r2SCAN+rVV10 on rescaled rev-vdW-DF2 geometries gives Cu in place of one Ru atom 3.9 Å below the stepped Ru(10-15) surface (remark: the same calculation in rev-vdW-DF2 missed its lab check on pure metals) a substitutional energy of Cu at the Ru site (μ_Cu and μ_Ru from the pure solids) of 0.83 eV.
rev-vdW-DF2 predicts that a single substitutional S impurity in the surface plane of Pd(100) (S relaxes off the site) (remark: this method missed its lab check on pure metals) has a formation energy of substitutional S on the Pd site relative to H$_{2}$S(g) − H$_{2}$(g) and Pd(s) of -1.51 eV and a segregation energy relative to the equivalent site 3.9 Å below the surface (negative if this site is favored) of -1.41 eV.
r2SCAN+rVV10 on rescaled rev-vdW-DF2 geometries predicts that Ti substituting for one Co atom at a depth of 2.1 Å in Al/Co-terminated CoAl(110) (remark: the same calculation in rev-vdW-DF2 missed its lab check on pure metals; the slab may have a lower magnetic state) has a substitution energy of Ti for Co relative to solid Ti and ferromagnetic bulk Co of 0.44 eV and a segregation energy relative to the equivalent site 4.1 Å below the surface (negative if this site is favored) of -1.36 eV.
rev-vdW-DF2 gives a single substitutional Ga impurity in the surface plane of Nb(110) (remark: this method missed its lab check on pure metals) a substitutional incorporation energy (Ga source: gaseous GaH$_{3}$ minus 3/2 H$_{2}$, Nb sink: crystalline Nb) of -2.61 eV and a segregation energy relative to the equivalent site 4.6 Å below the surface (negative if this site is favored) of -0.40 eV.